DFT results

crystal, space group, case, functional, remark, result
N2H4 adsorbed on (0001)-oriented Ru precovered with ethylbenzene at 1.3 × 10¹⁴ molecules/cm², -, "1.59 nm² cell, PhEt: ethylbenzene", optB88-vdW//rev-vdW-DF2, the same calculation in rev-vdW-DF2 missed its lab check on clean surfaces, energy of adsorption (negative = exothermic) -1.29 eV
Y-doped wurtzite Al0.75Sc0.25N with Y on 16.7% of cation sites, -, "(0001) film at -1% biaxial strain, one quasi-random Al28Sc12Y8N48 cell, lowest unconstrained path found for polarization reversal in 48 formula units", DFT (r2SCAN), not checked against measurements, energy barrier for polarization reversal 47.4 meV per formula unit
wurtzite GaN, P63mc, interstitial Mg, hybrid DFT (HSE06), -, "nearest-neighbour Mg–N distance, charge state +2 2.03 Å"
monoclinic hafnium oxide, "P2_1/c, no. 14", "oxygen divacancy, charge +1, spin 1/2, on the O site with 4 Hf at a mean 2.20 Å and the O site with 3 Hf at a mean 2.08 Å, about C1 symmetry, nucleus: Hf with 6 O at 2.03 to 2.22 Å, with the most spin", hybrid DFT (HSE06), "hardly checked against measurements for such a metal; the orbital term is left out, and may be large; the isotropic part lacks core polarization", ¹⁷⁷Hf principal hyperfine coupling constant (smallest in magnitude) 105 MHz; ¹⁷⁷Hf HFC principal value A_ii (second largest in magnitude) 109 MHz; principal component of A(¹⁷⁷Hf) with the largest absolute value 140 MHz
a 4-atom Mo cluster on α-cristobalite SiO2(101) with 4.9 F per nm², -, "lowest form found, unreacted with the surface", DFT (PBEsol), the same calculation in r2SCAN+rVV10 missed its lab check; rests on an intact structure that is metastable against reacting with the surface, E_b/n relative to isolated adatoms (positive = attractive) 3.48 eV; E/atom above the bulk metal 3.58 eV; cluster binding energy per atom with respect to atoms in vacuum (> 0 if bound) 3.54 eV; dissociation energy into adsorbed 2-atom and 2-atom clusters 4.61 eV
amorphous InGaZnO4 (cooled at 3 K/ps), -, "O atom (bonded to 1 Ga and 2 Zn at 1.79 to 1.97 Å), defect-free, quenched sample 4", r²SCAN with semicore states, such values missed their lab check; a learned potential made the glass, ¹⁷O QCC (C_Q) 5.31 MHz
gas-phase reaction CdH2 → Cd + H2, -, -, ωB97M(2)//ωB97M-V, not checked against measurements, one-step enthalpy of the transition state relative to the reactants at 298 K 311.3 kJ/mol
ruthenium aluminide, "Pm-3m, no. 221", tantalum substituting for ruthenium, RPBE, not checked against measurements, "formation energy relative to the most stable Ta site in the extreme Ru-rich limit, where a native defect has zero formation energy 3.03 eV; formation energy relative to the most stable Ta site in the extreme Al-rich limit, where a native defect has zero formation energy 0.95 eV; ΔE_f relative to the most stable Ta site (midpoint chemical potentials) 1.99 eV"
t-HfO2:Y (P42/nmc) with 6.25% Y on the cation sublattice and 1.56% charge-compensating V_O on the O sublattice, -, "clamped to the polar phase's (111) plane at +2% biaxial strain, in its own lowest orientation, one quasi-random Hf30Y2O63 cell", r²SCAN+rVV10, "the tetragonal cell is distorted, and is tetragonal only on average", "mean Y charge state from Bader partitioning, positive for electron loss 2.26 e; mean Hf charge state from Bader partitioning, positive for electron loss 2.73 e; mean O charge state from Bader partitioning, positive for electron loss -1.37 e"
molybdenum cluster (n = 4) on a bare TiC(100) substrate, -, lowest flat-lying form, r²SCAN+rVV10, -, "shortest intracluster Mo–Mo distance 2.39 Å; shortest distance to a surface C atom 1.98 Å; net atomic charge summed over the cluster, Bader method 0.93 e; m_s of the cluster (Hirshfeld, net) 1.6 μB; adhesion energy relative to the free cluster frozen in its supported geometry (positive = bound) 10.74 eV"
"Si(100)-(2×1), with one H on each dimer atom", -, "band of the antisymmetric deformation of CH3 bonded to N (mixed with the antisymmetric deformation of CH3 bonded to C; the lower in wavenumber of 2 such; one mode per cell) at the reacting site after the step Si-H* + Hf(NEtMe)4 → Si-NEtMe* + HfH(NEtMe)3, 1.2 nm² cell", rev-vdW-DF2, not checked against measurements; the product may have lower forms, absolute IR intensity A per cell (E-field perpendicular to the surface) 0.4 km/mol
COOH on Al/Ni-terminated NiAl(110), -, -, r²SCAN+rVV10//rev-vdW-DF2, the same calculation in rev-vdW-DF2 missed its lab check, "formation energy referenced to gas-phase H2O, CH4 and H2 1.45 eV"
η2-AlCu, -, "r2SCAN structure, axes b < c < a", HSE06 + Boltzmann transport with a constant mean free path, not checked against measurements, transverse orbital magnetoresistance ratio averaged over three axes for field times mean free path of 100 T nm 1.8 %; transverse orbital magnetoresistance ratio averaged over three axes for field times mean free path of 1000 T nm 33 %; orbital Δρ_∥/ρ_0 averaged over three axes at Bℓ = 100 T·nm 0.96 %; orbital Δρ_∥/ρ_0 averaged over three axes at Bℓ = 1000 T·nm 18 %
amorphous InGaO_x (In/Ga = 1/5), -, "H atom (neighbours Ga at 2.13 Å (which has 4 O), Ga at 2.17 Å (4 O); nearest O at 1.93 and 2.25 Å) with the most spin in its sphere at interstitial H (charge 0; as H on metal; nearest metals Ga at 2.1 Å, Ga at 2.2 Å, Ga at 2.9 Å, Ga at 2.9 Å and In at 3.1 Å)", LAK on r²SCAN geometries, a learned potential made the glass; the structure isn't a minimum in HSE06; this form is never the stable one in HSE06, A_iso(¹H) 1116 MHz; ¹H hyperfine interaction along the principal axis of weakest coupling 1108 MHz; A_mid(¹H) (hyperfine principal value of intermediate magnitude) 1115 MHz; ¹H hyperfine interaction along the principal axis of strongest coupling 1124 MHz
interstitial O2 in amorphous InGaZnO_x (In:Ga:Zn = 4:1:1), -, "at a site beside a void where it rests at charge 0 as a triplet O2 molecule, with O bonded to no metal, and O bonded to no metal, Fermi level at the conduction band minimum, against O2 gas", DFT (r2SCAN), "a learned potential made the glass; not checked against measurements, and a related check on crystals missed; without dispersion; one site in one model", E^f (q = 0) 0.21 eV; E^f (q = -1) -0.12 eV
fcc Ir(100) under a thin melt-quenched Si3N4 layer, -, "layer of 47 atoms per nm², mean of 2 samples, 118 Å² surface cell", LAK + Boltzmann transport, the same calculation in r2SCAN missed its lab check; a learned potential made the layer, "diffusivity of surface scattering, 1 - p (0 if perfectly specular) 0.889; (ρ − ρ_bulk)·d per surface of a thick film 6.67 μΩ cm nm"
gas-phase reaction Co(CO)2(NO)(NH3) → Co(CO)(NO)(NH3) + CO, -, -, r²SCAN-D4//PBE0-D3(BJ), this method missed its lab check; the functionals disagree widely; the program warned about an electronic state, bond-breaking enthalpy at 298 K 168.1 kJ/mol
isolated neutral Ne–Tl diatomic system, -, lowest electronic state found, scalar-relativistic r²SCAN, -, relative energy E_rel of the second-lowest vs. the lowest electronic configuration found at 0.3 Å 0.26 eV; relative energy E_rel of the second-lowest vs. the lowest electronic configuration found at 0.35 Å 0.49 eV; relative energy E_rel of the second-lowest vs. the lowest electronic configuration found at 0.6 Å 0.95 eV; relative energy E_rel of the second-lowest vs. the lowest electronic configuration found at 0.7 Å 0.57 eV; relative energy E_rel of the second-lowest vs. the lowest electronic configuration found at 0.8 Å 0.37 eV; relative energy E_rel of the second-lowest vs. the lowest electronic configuration found at 0.9 Å 0.16 eV
dissociative electron attachment to gas-phase C2HF yielding F⁻ and C2H, -, parent molecule: fluoroacetylene, B2GP-PLYP-D3(BJ)//ωB97X-D3(BJ), not checked against measurements, reaction threshold energy from thermochemistry at 0 K 2.27 eV
gaseous Ru(CO)2(PMe3), -, name: dicarbonyl(trimethylphosphine)ruthenium, ωB97M-V//ωB97X-D3(BJ), -, weight of Ru-centered 4d orbitals in the relaxed anion's excess-electron orbital 37 %; weight of C-centered 2p orbitals in the relaxed anion's excess-electron orbital 21 %; weight of P-centered 3p orbitals in the relaxed anion's excess-electron orbital 9 %; weight of Ru-centered 5s orbitals in the relaxed anion's excess-electron orbital 9 %; weight of O-centered 2p orbitals in the relaxed anion's excess-electron orbital 8 %; weight of P-centered 3s orbitals in the relaxed anion's excess-electron orbital 5 %
3C-silicon carbide, "F-43m, no. 216", "boron substituting for carbon, charge -1, no free-carrier scattering, 1e20 defects/cm³, 300 K, relaxation-time approximation", r²SCAN + T-matrix and Boltzmann transport, this method missed its lab check on dopants that give free carriers; the defect's scattering is probably a little low; the change in the bonds probably reaches beyond the atoms calculated, frequency at which the cumulative κ_L reaches 50% of its total 4.9 THz; phonon MFP at 50% thermal conductivity accumulation 660 nm
amorphous Ga-Zn oxide (Ga:Zn = 1:5), -, "Ga atom (bonded to 4 O; 3.81 Å from the defect) at interstitial H (charge -1; as a hydroxyl; nearest metals Zn at 2.5 Å, Zn at 2.5 Å, Zn at 2.6 Å, Zn at 2.6 Å and Zn at 3.1 Å)", LAK on r²SCAN geometries, "such values missed their lab check; a learned potential made the glass; metals trap two of the electrons, and in HSE06 such forms are almost never as stable as charge +1; includes a lasting rearrangement of the glass", ⁷¹Ga C_Q 12.8 MHz
electron-induced loss of a singly charged hydrogen cation from gas-phase AlH(OH2) leaving neutral Al(OH2) and 2 free electrons, -, -, ωB97M-V//ωB97X-D3(BJ), not checked against measurements; a structure keeps a stray imaginary mode, reaction threshold energy from thermochemistry at 0 K 16.62 eV
"tetragonal Hf0.5Zr0.5O2 (P42/nmc) whose O sites are 4.69% vacant, uncompensated", -, "stress-free, one quasi-random Hf16Zr16O61 cell", DFT (PBEsol), not checked against measurements, orientationally averaged ε_∞ 6.23